Calculated properties

[r2SCAN+rVV10] Cd3MnTe4 (cadmium manganese telluride) (space group Pmm2): volume per atom = 33.6 Å³ per atom